Calculations on Ga5Ir2 (space group C2/c) with HSE12s yield a density of states within about 0.4 eV of the Fermi level of 0.138 states/eV per atom.

With r2SCAN, we obtain for Ti2CSb (space group P6_3/mmc) a theoretical band gap of 0.00 eV.

Calculations on TiKF2Cl2 (space group P4/mmm) with PBEsol yield a volume of 20.6 Å³/atom.

Calculations on Ga6AsP5 (space group C222) (uniaxially strained by -0.8% along [010]) with r2SCAN yield an energy relative to the unstrained cell of 0.431 meV/atom and a uniaxial stress, positive in tension of -0.802 GPa.

With PBEsol, we obtain for Ag2RuO2F4 (space group C2/m) (biaxial ε∥ = -2%, (010) plane) (remark: doubtful: it relaxed to a cell whose proportions differ from the given one's by over 8%) a theoretical band gap of 0.64 eV.

Calculations on Al2Ga6Se5S3 (space group P3m1) with PET-MAD-S 1.6+D3(BJ) (machine-learned potential) yield a volume of 23.3 Å³/atom.

Calculations on Mn3GeN2 (space group P63/mmc) with MACE-MPA-0 (machine-learned potential) yield a volume of 10.5 Å³/atom.

With r2SCAN+D3(BJ), we obtain for AsPTe3 (space group C2/m) a bulk modulus of 36 GPa.

Calculations on Ga2InAg3Se6 (space group I-4) with PBEsol+D3(BJ) (remark: doubtful: it includes the strain energy of another functional's geometry) yield an energy of formation of -0.26 eV/atom.

Calculations on Ag5Y2Si2 (space group P4/mmm) with rev-vdW-DF2 yield a volume of 19.2 Å³/atom.

Calculations on LaN2 (space group Fm-3m) with AM05 yield a volume of 15.9 Å³/atom.

With rMS-RPBEl, we obtain for Sn2S3Te (space group P3m1) (uniaxially strained by +1.5% along [1-100]) a density of states within about 0.2 eV of the Fermi level of 0.240 states/eV per atom.

Calculations on SnTl2F2Cl4 (space group C2/m) (biaxial ε∥ = +2%, (001) plane) with rev-vdW-DF2 yield a hole mass (harmonic mean over directions) of 0.788 m_e, an energy relative to the unstrained cell of 0.559 meV/atom and a mean in-plane stress, positive in tension of 0.293 GPa.

Calculations on δ2-molybdenum mononitride (+3.6% shear deformation between [11-20] and [1-100]) with LDA yield a density of states within about 0.2 eV of the Fermi level of 0.456 states/eV per atom, a mean Fermi velocity of 7.051 10⁵ m/s, an energy relative to the unstrained cell of 7.728 meV/atom and a shear stress of 7.193 GPa.

Calculations on ScMo2B6 (space group P6/mmm) with HSE06 yield a lowest optical phonon at the zone centre (negative if imaginary) of -108.0 cm⁻¹.

Calculations on LaCuZnGe2 (space group I-4m2) (on the lattice of SrCuZnGe2) with r2SCAN+SOC yield a density of states within about 0.2 eV of the Fermi level of 0.425 states/eV per atom.

With LDA, we obtain for AlScY2O6 (space group R-3) (uniaxially strained by +1.6% along [0001]) an energy relative to the unstrained cell of 2.123 meV/atom and a uniaxial stress, positive in tension of 3.864 GPa.

With PBEsol, we obtain for Li2ZnSiSe2Te2 (space group C2) an energy of formation of -0.62 eV/atom.

Calculations on TiNi3 (space group Pmmn) with r2SCAN+rVV10 yield a theoretical band gap of 0.00 eV.

Calculations on InHf2P (space group P6_3/mmc) with r2SCAN yield a lattice constant a of 3.547 Å, a lattice constant c of 15.04 Å, a density of 10.19 g/cm³, a mean distance to the nearest neighbour of 2.655 Å, a shortest distance from In to its first shell of neighbours of 3.083 Å and a longest distance from In to its first shell of neighbours of 3.083 Å.

With r2SCAN+rVV10, we obtain for Pb2FeLiO6 (space group I4/m) a density of states within about 0.2 eV of the Fermi level of 0.296 states/eV per atom, a spin polarisation near the Fermi level of -4.18 % and a largest spin moment on one atom of 2.153 μB.

Calculations on VBaO2H (space group P4/mmm) with PBEsol yield a lattice constant a of 3.921 Å, a lattice constant c of 3.933 Å, a density of 6.076 g/cm³ and a mean distance to the nearest neighbour of 2.124 Å.

Calculations on Cd3MnMg4S4Te4 (space group Cm) (uniaxially strained by +1.5% along [010]) with HSE06 yield a theoretical band gap of 2.27 eV.

With optB86b-vdW, we obtain for AlZr2C MAX phase (space group P6_3/mmc) a density of states within about 0.2 eV of the Fermi level of 0.344 states/eV per atom.

With HSE06, we obtain for Hg2Zn6S7Se (space group P3m1) (remark: doubtful: it includes the strain energy of another functional's geometry) an energy of formation of -0.73 eV/atom.

With r2SCAN, we obtain for RhSrO6Br (space group P312) (remark: doubtful) a mean electron mass of 1.95 m_e.

Calculations on PbSiAs2 (space group P3m1) with rVV10 yield a density of states within about 0.2 eV of the Fermi level of 0.354 states/eV per atom and a mean Fermi velocity of 6.548 10⁵ m/s.

Calculations on PdNb (space group P2/m) with SCAN yield an energy of formation of -0.35 eV/atom.

Calculations on Hg2Cd2S3Te (space group Pmmm) with PBEsol yield a volume of 21.9 Å³/atom.

Calculations on LuScTa2N4O2 (space group Fmm2) with r2SCAN yield a density of 9.306 g/cm³, a mean distance to the nearest neighbour of 2.041 Å, a lattice constant a of 7.616 Å, a lattice constant b of 7.690 Å, a lattice constant c of 8.163 Å and a mean distance from the Sc site to its 8 nearest neighbours of 2.562 Å.

With r2SCAN+rVV10, we obtain for Si9C7 (space group P3m1) a density of states within about 0.4 eV of the Fermi level of 0.181 states/eV per atom.

Calculations on Cr4W (space group I4/m) with r2SCAN (remark: doubtful: the reference from which the result counts may be unsound) yield an energy of formation of 0.29 eV/atom.